DFT results

[optB88-vdW//rev-vdW-DF2] Al(N(CH3)2)2(iPr-amd) adsorbed on Al-terminated θ-CuAl2(001), iPr-amd: N,N'-diisopropylacetamidinate (remark: the same calculation in rev-vdW-DF2 missed its lab check on binding energies): harmonic Gibbs free energy of adsorption at 10 Pa and 200 °C = -0.49 eV, harmonic Gibbs free energy of adsorption at 10 Pa and 300 °C = -0.12 eV, harmonic Gibbs free energy of adsorption at 10 Pa and 400 °C = 0.25 eV
[r²SCAN+rVV10//rev-vdW-DF2] WF5 surface species on an WSi2(112) slab (tetragonal, Si-terminated) (remark: the same calculation in rev-vdW-DF2 missed its lab check on binding energies; some starts fell apart, so it may be short-lived): harmonic Gibbs free energy of adsorption at 10 Pa and 200 °C = -1.21 eV, harmonic Gibbs free energy of adsorption at 10 Pa and 300 °C = -0.91 eV, harmonic Gibbs free energy of adsorption at 10 Pa and 400 °C = -0.62 eV
[RPBE//rev-vdW-DF2] surface-bound NHNH on (001)-oriented, Mo/N-terminated beta-phase Mo2N (remark: the same calculation in rev-vdW-DF2 missed its lab check on binding energies): harmonic Gibbs free energy of adsorption at 10 Pa and 200 °C = -1.21 eV, harmonic Gibbs free energy of adsorption at 10 Pa and 300 °C = -0.94 eV, harmonic Gibbs free energy of adsorption at 10 Pa and 400 °C = -0.67 eV
[optB88-vdW//rev-vdW-DF2] SiI4 adsorbed on the Si-terminated NiSi2(111) surface (remark: the same calculation in rev-vdW-DF2 missed its lab check on binding energies; an adsorbate has partly split): harmonic Gibbs free energy of adsorption at 10 Pa and 200 °C = 0.14 eV, harmonic Gibbs free energy of adsorption at 10 Pa and 300 °C = 0.38 eV, harmonic Gibbs free energy of adsorption at 10 Pa and 400 °C = 0.62 eV
[r²SCAN+rVV10//rev-vdW-DF2] CH2CNH on the (111) surface of copper (remark: the same calculation in rev-vdW-DF2 missed its lab check on binding energies): harmonic Gibbs free energy of adsorption at 10 Pa and 200 °C = 0.17 eV, harmonic Gibbs free energy of adsorption at 10 Pa and 300 °C = 0.45 eV, harmonic Gibbs free energy of adsorption at 10 Pa and 400 °C = 0.72 eV
[optB88-vdW//rev-vdW-DF2] cyclo[CH2CH2CH2CH2CH2CH2] ring on the Ru/Si termination of CsCl-type RuSi(110) (remark: the same calculation in rev-vdW-DF2 missed its lab check on binding energies): harmonic Gibbs free energy of adsorption at 10 Pa and 200 °C = 0.47 eV, harmonic Gibbs free energy of adsorption at 10 Pa and 300 °C = 0.70 eV, harmonic Gibbs free energy of adsorption at 10 Pa and 400 °C = 0.93 eV
[rev-vdW-DF2] tmeda adsorbed on Co(0001), tmeda: tetramethylethylenediamine (remark: this method missed its lab check on binding energies): harmonic Gibbs free energy of adsorption at 10 Pa and 200 °C = 0.04 eV, harmonic Gibbs free energy of adsorption at 10 Pa and 300 °C = 0.34 eV, harmonic Gibbs free energy of adsorption at 10 Pa and 400 °C = 0.64 eV
[rev-vdW-DF2] TaBr3 adsorbed on the Si-terminated TaSi2(10-12) surface (remark: this method missed its lab check on binding energies; the surface itself rearranges): harmonic Gibbs free energy of adsorption at 10 Pa and 200 °C = -3.12 eV, harmonic Gibbs free energy of adsorption at 10 Pa and 300 °C = -2.82 eV, harmonic Gibbs free energy of adsorption at 10 Pa and 400 °C = -2.52 eV
[r²SCAN+rVV10//rev-vdW-DF2] Si-terminated TiSi(210) slab with C2H6 adsorbed (bulk axes b < c < a) (remark: the same calculation in rev-vdW-DF2 missed its lab check on binding energies): harmonic Gibbs free energy of adsorption at 10 Pa and 200 °C = 0.64 eV, harmonic Gibbs free energy of adsorption at 10 Pa and 300 °C = 0.85 eV, harmonic Gibbs free energy of adsorption at 10 Pa and 400 °C = 1.05 eV
[optB88-vdW//rev-vdW-DF2] Al(CH3)3 on Al/Ir-terminated IrAl(110) (remark: the same calculation in rev-vdW-DF2 missed its lab check on binding energies; a bond is so stretched that an adsorbate may be little more than its pieces; some starts fell apart, so it may be short-lived): harmonic Gibbs free energy of adsorption at 10 Pa and 200 °C = -0.42 eV, harmonic Gibbs free energy of adsorption at 10 Pa and 300 °C = -0.16 eV, harmonic Gibbs free energy of adsorption at 10 Pa and 400 °C = 0.10 eV
[optB88-vdW//rev-vdW-DF2] Al(acac)(CH3)2 adsorbed on Al/Co-terminated CoAl(110), acac: acetylacetonate (remark: the same calculation in rev-vdW-DF2 missed its lab check on binding energies): harmonic Gibbs free energy of adsorption at 10 Pa and 200 °C = -0.16 eV, harmonic Gibbs free energy of adsorption at 10 Pa and 300 °C = 0.20 eV, harmonic Gibbs free energy of adsorption at 10 Pa and 400 °C = 0.56 eV
[optB88-vdW//rev-vdW-DF2] HI on Si-terminated MnP-type RhSi(011), axes b < a < c (remark: the same calculation in rev-vdW-DF2 missed its lab check on binding energies; some starts fell apart, so it may be short-lived): harmonic Gibbs free energy of adsorption at 10 Pa and 200 °C = 0.57 eV, harmonic Gibbs free energy of adsorption at 10 Pa and 300 °C = 0.78 eV, harmonic Gibbs free energy of adsorption at 10 Pa and 400 °C = 0.99 eV
[RPBE//rev-vdW-DF2] CH2CCHC(CH2)OH on the (111) surface of molybdenum (remark: the same calculation in rev-vdW-DF2 missed its lab check on binding energies): harmonic Gibbs free energy of adsorption at 10 Pa and 200 °C = -0.77 eV, harmonic Gibbs free energy of adsorption at 10 Pa and 300 °C = -0.45 eV, harmonic Gibbs free energy of adsorption at 10 Pa and 400 °C = -0.14 eV
[r²SCAN+rVV10//rev-vdW-DF2] MeCpH adsorbed on Rh(111), MeCpH: 1-methylcyclopentadiene (remark: the same calculation in rev-vdW-DF2 missed its lab check on binding energies; the slab's lower magnetic state isn't used): harmonic Gibbs free energy of adsorption at 10 Pa and 200 °C = -1.37 eV, harmonic Gibbs free energy of adsorption at 10 Pa and 300 °C = -1.08 eV, harmonic Gibbs free energy of adsorption at 10 Pa and 400 °C = -0.79 eV
[optB88-vdW//rev-vdW-DF2] H2O adsorbed on Si-terminated hexagonal MoSi2(10-11) (remark: the same calculation in rev-vdW-DF2 missed its lab check on binding energies): harmonic Gibbs free energy of adsorption at 10 Pa and 200 °C = 0.74 eV, harmonic Gibbs free energy of adsorption at 10 Pa and 300 °C = 0.96 eV, harmonic Gibbs free energy of adsorption at 10 Pa and 400 °C = 1.18 eV
[rev-vdW-DF2] SiClF3 adsorbed on Co/Si-terminated CoSi(100) (remark: this method missed its lab check on binding energies): harmonic Gibbs free energy of adsorption at 10 Pa and 200 °C = 0.78 eV, harmonic Gibbs free energy of adsorption at 10 Pa and 300 °C = 1.01 eV, harmonic Gibbs free energy of adsorption at 10 Pa and 400 °C = 1.24 eV